MACE-MPA-0+D3(BJ) (machine-learned potential) gives the (010) face of ZnTe (space group #59) (film thickness 13.2 Å) a specific surface energy of 0.23 J m-2. When ZnTe (F-43m) is measured, the surface energy is 0.56 J/m² ((110) face, fracture energy, fracture experiments). DFT-PBEsol predicts that the (100) surface of LaNiRhSn2 (space group P4/nmm) (4.4 Å film) has a specific surface energy of 1.12 J m-2. DFT-PBEsol gives the (010) face of HgSnS (space group #11) (film thickness 11.9 Å) a specific surface energy of 0.32 J m-2. DFT-HSE06 predicts that the (001) face of YAsTe (space group #62) (film thickness 6.0 Å) (remark: doubtful: it includes the strain energy of another functional's geometry) has a specific surface energy of 1.05 J m-2. r2SCAN+SOC gives the (100) face of ordered Cd0.5Zn0.5S (space group #115) (film thickness 9.8 Å) (remark: doubtful: it includes the strain energy of another functional's geometry) a specific surface energy of 0.49 J m-2. DFT-r2SCAN gives the (010) face of Rb2Se5 (space group #12) (film thickness 17.0 Å) a specific surface energy of 0.26 J m-2. DFT-HSE06 predicts that the (100) face of VO2 (space group #87) (film thickness 15.0 Å) (remark: doubtful: it includes the strain energy of another functional's geometry) has a specific surface energy of 0.47 J m-2. HISS predicts that the (010) face of ordered Mg0.4Zn0.6S0.8Se0.2 (space group #44) (film thickness 7.8 Å) (remark: doubtful: it includes the strain energy of another functional's geometry) has a specific surface energy of 0.54 J m-2. DFT-HSE06 predicts that the (11-20) face of NaBeP (space group #194) (film thickness 5.5 Å) has a specific surface energy of 1.01 J m-2. HSE03 predicts that the (110) face of Zr2NbAu (space group #123) (film thickness 4.8 Å) (remark: doubtful: it includes the strain energy of another functional's geometry) has a specific surface energy of 1.67 J m-2. EAM (force field) predicts that the (110) surface of MgZr2Pt (space group P4mm) (9.4 Å film) has a specific surface energy of 1.41 J m-2. SCAN+rVV10 predicts that the (100) face of ordered InCl0.6I0.4 (space group #12) (film thickness 19.0 Å) (remark: doubtful: it includes the strain energy of another functional's geometry) has a specific surface energy of 0.05 J m-2. HSE12s predicts that the (100) surface of LaRhGa (space group P4/nmm) (6.4 Å film) (remark: doubtful: it includes the strain energy of another functional's geometry) has a specific surface energy of 1.06 J m-2. WC predicts that the (100) face of FePt4Ni4 (space group #139) (film thickness 7.8 Å) (remark: doubtful: it includes the strain energy of another functional's geometry) has a specific surface energy of 2.75 J m-2. HISS gives the (010) face of ScInAlN3 (space group #15) (film thickness 14.0 Å) (remark: doubtful: it includes the strain energy of another functional's geometry) a specific surface energy of 2.55 J m-2. MACE-MPA-0 (machine-learned potential) predicts that the (11-20) surface of TaNbN2 (space group P-6m2) (7.3 Å film) has a specific surface energy of 2.57 J m-2. DFT-PBEsol gives the (110) face of CdSbSe2I (space group #12) (film thickness 7.9 Å) a specific surface energy of 0.22 J m-2. SevenNet-l3i5 (machine-learned potential) gives the (10-10) face of IrGa2 (space group #189) (film thickness 18.4 Å) a specific surface energy of 0.91 J m-2. MS-PBEl gives the (001) surface of LaIrGe (space group P213) (12.9 Å film) (remark: doubtful: it includes the strain energy of another functional's geometry) a specific surface energy of 1.27 J m-2. HISS+SOC predicts that the (010) face of Li3TaO4 (space group #12) (film thickness 6.1 Å) (remark: doubtful: it includes the strain energy of another functional's geometry) has a specific surface energy of 1.26 J m-2. DFT-HSE06 predicts that the (10-10) surface of Ca3Mg3In2Ga (space group P-62m) (20.6 Å film) (remark: doubtful: it includes the strain energy of another functional's geometry) has a specific surface energy of 0.86 J m-2. DFT-PBEsol predicts that the (11-20) face of SrTe (space group #194) (film thickness 11.5 Å) has a specific surface energy of 0.59 J m-2. DFT (LDA) predicts that the (10-10) face of MgZn2O3 (space group #164) (film thickness 5.2 Å) (remark: doubtful: it includes the strain energy of another functional's geometry) has a specific surface energy of 2.78 J m-2. TM predicts that the (10-10) face of ZrNb2CN2 (space group #164) (film thickness 10.9 Å) (remark: doubtful: it includes the strain energy of another functional's geometry) has a specific surface energy of 2.66 J m-2.